Computed values

Task: estimate the hybrid DFT (HSE06) result for the (1 1 0) surface of TaCo₄Al₅ in #123 (8.0 Å film).
Answer: density of states N(E) averaged over approximately E_F ± 0.2 eV 0.362 states/eV per atom

Q: What does mBEEF give for the (101̄0) surface of Y₃RhPd₂Sn₃ in #189 (19.5 Å film)?
A: The density of states N(E) averaged over approximately E_F ± 0.2 eV is 0.487 states/eV per atom.